Within LDA, iodine trifluoride (IF₃) [Cmc2₁] (+3% shear deformation between [001] and [010]) is found to have a hole mass (harmonic mean over directions) of 1.409 m_e.
Au₂In₆Sn [P3̄m1] (+2.4% isotropic strain within the (0001) plane) was studied in PBEsol (remark: doubtful), where its density of states within about 0.4 eV of the Fermi level equals 0.348 states/eV per atom and its energy relative to the unstrained cell equals 8.578 meV/atom.